VSi2 (P6_222, No. 180), suspended 1.17 nm diameter [2-1-10]-oriented nanowire, 39 atoms per repeat, as V13Si26; r²SCAN (remark: partly reconstructed from the ideal cut; magnetic here, unlike the bulk, perhaps spuriously); mean bond-length relaxation (d_relaxed − d_ideal)/d_ideal from the ideal cut: -0.2 %; greatest width of the nanowire between atomic centres: 11.1 Å
HfN (Fm-3m, No. 225), suspended 0.76 nm diameter [100]-oriented nanowire, 18 atoms per repeat, as Hf9N9; r²SCAN; mean bond-length relaxation (d_relaxed − d_ideal)/d_ideal from the ideal cut: -1.5 %; greatest width of the nanowire between atomic centres: 6.3 Å
Pd2Al3 (P-3m1), free-standing 0.58 nm diameter [2-1-10] nanowire, 7 atoms per repeat, as Al4Pd3; r²SCAN; mean bond-length relaxation (d_relaxed − d_ideal)/d_ideal from the ideal cut: -1.6 %; greatest width of the nanowire between atomic centres: 4.4 Å
OsSi (Pm-3m, No. 221), suspended 0.47 nm diameter [100]-oriented nanowire, 4 atoms per repeat, as Os2Si2; r²SCAN (remark: magnetic here, unlike the bulk, perhaps spuriously); mean bond-length relaxation (d_relaxed − d_ideal)/d_ideal from the ideal cut: -4.5 %; greatest width of the nanowire between atomic centres: 2.7 Å